{"formula": "Rb", "sg": "I4/mmm", "xc": "PET-OMat-S (machine-learned potential)", "total energy with respect to the body-centered cubic phase [meV per atom]": 0.00}